With r2SCAN, we obtain for Ti substituting for Hf in HfSb2 (space group P4/nmm) (1 in 8) a length of lattice vector a of 4.110 angstrom, a lattice parameter c of 8.533 angstrom, a ⟨d⟩ from the doped site to its 9 NNs of 3.024 angstrom and a relative variation of the volume per atom of -0.804 %.
Calculations on the (0001) surface plane of rhombohedral Pd2 Sb1 Sn4 (space group R-3m, #166) (9.5 Å thick film) with r2SCAN yield a surface formation energy of 0.6 J m⁻².
With r2SCAN, we obtain for Ta4V4Pd (space group Cm) a D_calc of 12.25 g/cm3, a mean nearest-neighbour (NN) spacing of 2.654 angstrom, a length of lattice vector a of 13.19 angstrom, a lattice constant b of 3.209 angstrom, a lattice parameter c of 9.316 angstrom and a β (conventional cell) of 134.7 °.
Calculations on hexagonal Cu2 Mg1 Sr1 (space group P63/mmc, #194) with PBEsol yield a mean density of states in a window of roughly ±0.4 eV centred on EF of 0.463 states/eV per atom.
With r2SCAN, we obtain for a neutral Ra-site vacancy in tetragonal Ge1 Li2 Ra1 Se4 (space group I-42m, #121) (cell size N_atoms = 32) a maximum site-projected spin moment of 0.127 Bohr magnetons.
Calculations on tetragonal Mg2 Sc1 Zn1 (space group P4mm, #99) with r2SCAN yield a length of lattice vector a of 3.179 angstrom and a lattice parameter c of 8.069 angstrom.
With BLYP, we obtain for a Nb-for-Mo substitution in cubic Cr1 Mo1 V2 (space group Fm-3m, #225) (substituted fraction x = 1/8) a mean density of states in a window of roughly ±0.4 eV centred on EF of 0.993 states/eV per atom.
Calculations on a Hf-for-Lu substitution in hexagonal Cu1 Lu1 O2 (space group P63/mmc, #194) (substituted fraction x = 1/8) with MACE-MPA-0 (machine-learned potential) yield a substitution energy E_sub of 0.1 eV.